| compound | symmetry | system | theory | remark | result |
|---|---|---|---|---|---|
| the gas-phase reaction Ti(C5Me5)(OH)3 → Ti(C5Me5)(OH)2 + OH | - | - | PBE0-D3(BJ) | not checked against measurements | bond dissociation energy at 298 K (as an enthalpy) 395.4 kJ/mol; reaction entropy at a temperature of 298 K and a pressure of 1 bar 174 J/(mol K) |
| Ta-doped (112̄4)[11̄00] symmetric tilt GB in hcp Ru | - | solute swapped for a Ru atom 1.8 Å from the plane of the boundary, one per 0.65 nm² of boundary area | r²SCAN | this method missed its lab check | impurity segregation energy with respect to the substitutional position in bulk Ru (negative = attractive) -0.39 eV |
| amorphous SiO₂ surface with an OH density of 4.1 nm⁻² | - | reaction OH* + CF3C2H4SH → C3H4F3S* + H2O, cell footprint 1.45 nm² | optB88-vdW//r2SCAN+rVV10 | not checked against measurements; one patch of a glass that a learned potential made; the slab has a lower form | final-state energy with products adsorbed, relative to reactants at infinite separation 0.02 eV; energy of the separated products relative to the separated reactants 0.17 eV; desorption energy E_des of the gas-phase product 0.15 eV |
| zinc impurity at the CSL Σ5 (310)[001] symmetric tilt boundary in fcc copper | - | substitutional at the most compressed Cu site, one solute per 0.81 nm² | r²SCAN | this method missed its lab check | impurity segregation energy with respect to the substitutional position in bulk Cu (negative = attractive) -0.08 eV |
| HfCl4 adsorbed on hydroxylated monoclinic HfO2(-111), with 2.3 terminal OH, 2.3 bridging OH and 2.3 H2O per nm² | - | coverage 0.76 per nm², intact | r2SCAN+rVV10 | a bond of the surface opens | shortest interfacial Cl-Hf bond, adsorbate Cl to substrate Hf 2.69 Å; shortest interfacial Hf-O bond, adsorbate Hf to substrate O 2.11 Å; d_min(H···Cl) for O-H···Cl hydrogen bonds donated by the surface 2.12 Å; largest change in Hf-Cl bond length on adsorption 0.217 Å |
| the gas-phase ion-pair formation e⁻ + CF → C⁺ + F⁻ + e⁻ | - | - | PBE0-D3(BJ)//ωB97X-D3(BJ) | not checked against measurements | thermochemical threshold at 0 K 14.04 eV |
| dissociative electron ionisation of an isolated MoF₅(SH) molecule into MoF₄(SH)⁺, atomic fluorine and 2 outgoing electrons | - | - | B2GP-PLYP-D3(BJ)//ωB97X-D3(BJ) | not checked against measurements | thermochemical threshold at 0 K 12.66 eV |
| orthorhombic Hf₀.₅Zr₀.₅O₂(100)/amorphous SiO₂ stack | - | O atom (bonded to 2 Hf at 2.11 to 2.27 Å and 2 Zr at 2.15 to 2.22 Å; 2.5 Å from the defect's centre; 5.0 Å into the orthorhombic Hf0.5Zr0.5O2 from the interface) at an O vacancy (charge 0; 5.7 Å into the orthorhombic Hf0.5Zr0.5O2 from the interface) in a stack | PBEsol ΔSCF on HSE06 geometries | atoms' shifts narrowly missed their lab check; one small model of the interface; the alloy is an ordered stand-in | O 1s CLS vs. the same atom with the defect absent 0.06 eV; initial-state contribution to the O 1s core-level shift relative to the same atom without the defect 0.14 eV; final-state term of ΔEB(O 1s) relative to the same atom in the defect-free model -0.08 eV |
| (111)-oriented CoSi₂ with a bare surface ending in the atomic planes Si, Co, Si | - | surface Co atom (bonded to 7 Si, and to Cl of the adsorbate; 0.5 Å below the adsorbate-free surface's top heavy atom) beside reacted HfCl4 (split into Cl3Hf (on Co and Si) and Cl (on Co and Si)), adsorbed at a surface density of 0.91 × 10¹⁴ per cm² | RPBE ΔSCF on r2SCAN+rVV10 geometries | its lab check passed, but had no case like this; other products may be lower | Co 2p3/2 binding energy shift relative to the substrate peak -0.28 eV |
| L12 Mg₃In | - | - | RPBE | not checked against measurements | areal ballistic conductance for transport normal to the (001) plane 0.809 ×10¹⁵ S/m²; areal ballistic conductance for transport normal to the (110) plane 0.829 ×10¹⁵ S/m²; areal ballistic conductance for transport normal to the (111) plane 0.819 ×10¹⁵ S/m²; direction-averaged specific Sharvin conductance 0.822 ×10¹⁵ S/m² |
| platinum | Fm3̄m | Cl interstitial, lowest-energy site, Cl coordinated by 4 Pt, relative to gas-phase Cl₂ | r²SCAN | not checked against measurements; run without spin, though r2SCAN would give the crystal moments; the small cell strains the interstitial, raising its energy | solution energy E_sol excluding zero-point energy 5.26 eV; dissolution energy including zero-point vibrational energy 5.31 eV |
| antipolar orthorhombic (Pbca) HfO2 with Si on 12.5% of the cation sites, with the dopants filling adjacent cation planes in turn, normal to the polar phase's c axis | - | supercell of Hf₂₈Si₄O₆₄, σij = 0 for all components | r²SCAN | not checked against measurements | shortest cell edge in the pseudocubic setting 5.004 Å; intermediate axis length of the pseudocubic unit cell 5.021 Å; pseudocubic long-axis length 5.200 Å |
| wurtzite zinc oxide | - | Ti dopant on a Zn site, charge +2, atom: O with 1 Ti at 1.84 Å and 3 Zn at 2.10 Å, 1.8 Å from the defect | r2SCAN ΔSCF | such values missed their lab check | O 1s core-level shift (CLS) referenced to the ideal bulk crystal 1.61 eV; initial-state component of the oxygen 1s XPS chemical shift, referenced to the defect-free host 1.76 eV; final-state contribution to the O 1s core-level shift relative to the perfect crystal -0.15 eV |
| gaseous SnH2(NH2)2 | - | name: diamidodihydridotin | ωB97M-V without VV10//ωB97X-D3(BJ) | not checked against measurements | mean electronic polarisability at zero frequency 8.84 Å³ |
| Ta(NH₃)F* on the N-terminated ε-TaN(101̄1) surface | - | - | rev-vdW-DF2 | - | nearest-neighbour Ta_ads–N_surf distance 2.01 Å; shortest Ta(adsorbate)–Ta(surface) bond length 2.88 Å; d(Ta–F) in the adsorbate 1.91 Å; d(Ta–N) in the adsorbate 2.32 Å; d(N–H) in the adsorbate 1.03 Å |
| β-phase Si₃N₄(0001) with 6.0 nm⁻² OH and 6.0 nm⁻² NH, with 2.0 nm⁻² OH exchanged for Cl | - | reaction OH(surface) + HCl(g) → Cl(surface) + H2O(g), simulation cell with a 1.50 nm² cross-section parallel to the surface | RPBE//r2SCAN+rVV10 | not checked against measurements; the starting surface has a lower form | average ΔE of reaction over the coverage range from zero to the present coverage 0.24 eV; ΔEr averaged over the coverage interval starting at 0.7 nm⁻² and ending at this coverage 0.21 eV |
| Al(110) surface carrying 6.7 adsorbed sulfur atoms per nm², with no termination before adsorption | - | reaction 1/2 S2(g) → S(surface), simulation cell with a 0.90 nm² cross-section parallel to the surface | RPBE//r2SCAN+rVV10 | r2SCAN+rVV10 missed its lab check; a rebuilt layer, which a real surface needn't reach | average ΔE of reaction over the coverage range from zero to the present coverage -2.23 eV; ΔEr averaged over the coverage interval starting at 4.4 nm⁻² and ending at this coverage -2.32 eV |
| AlN(0001), with NH2 on three in four of the top Al atoms and NH3 on the rest | - | reaction N-H* + MoF6 → N-MoF5* + HF, 1.00 nm² cell | r2SCAN+rVV10 | this method missed its lab check on barriers; a lower path may exist; a proton moves first, over the path's highest saddle; includes a surface proton's move; other bonds change too; the polar slab has an unscreened field | activation barrier from the adsorbed state 0.50 eV |
| Te-doped InAs (F-43m, 2.8×10²⁰ cm⁻³, 1.56% of As sites substituted) | - | non-SOC calculation, ordered array of charge-neutral dopants, undoped r2SCAN+rVV10 cell parameters | LAK on r2SCAN geometries | the same calculation in HSE06 missed its lab check; the sampled k-points may miss some valleys | shift of the absorption edge to higher energy in the dopant-free host with the same number of extra electrons in jellium 1.149 eV; optical effective mass of the undoped host with the same number of electrons added in a jellium background 0.242 m_e; intraband plasma frequency of the pure host at equal electron doping with a homogeneous neutralizing background 1.26 eV |
| gaseous FeF2(CO)3 | - | name: tricarbonyldifluoroiron | ωB97X-D3(BJ) | - | Hirshfeld spin density on each carbonyl ligand 0.03 |
| ScSi | Cmcm | jump of one host Si atom into a neighboring Si vacancy, 2.43 Å jump with fractional vector 0, -0.16, -0.5 | r2SCAN + a wind-force scattering model | this method missed its lab check; not relaxed in its magnetic state; its sign is often wrong in transition metals | electron-wind coefficient K = Z*_wind ρ for current along the jump (negative for a push along the electron flow) 108 μΩ·cm; effective wind charge number times resistivity, K, current along the b axis (negative if the atom is pushed with the electrons) 201 μΩ·cm; product of resistivity and wind effective charge number, K, current along the c axis (negative if the atom is pushed with the electrons) 37 μΩ·cm |
| reaction GaO(OH)(g) + e⁻ → GaO⁻(g) + OH(g) | - | - | CCSD(T)//ωB97X-D3(BJ) | not checked against measurements | thermochemical threshold at 0 K 1.21 eV |
| glassy Zr₂Al₂O₇ | - | reaction Al-O + NH3 → Al-NH2 + H-O of one molecule with one Al-O bond, at a representative 1.78 Å Al–O bond, with the attacked Al coordinated by 5 O, and the leaving O by 2 Al and 1 Zr at 95° and 136° to that bond | transition-state theory on r2SCAN+rVV10 | not checked against measurements; a learned potential made the glass; other bonds change too; may be several orders of magnitude too high; the search is unsure in glasses with a metal; the attacked bond doesn't fully break; includes a lasting rearrangement of the glass; no tunnelling or back reaction | decadic logarithm of the rate in s⁻¹, normalised per bond, with the dissolved molecules in equilibrium with 1 bar of gas at 25 °C -40.5 |
| Au₂Pb | Fd3̄m | r2SCAN-optimized geometry | GGA-PBEsol | - | ρ₀λ product (constant mean free path approximation) 41.4 ×10⁻¹⁶ Ω m² |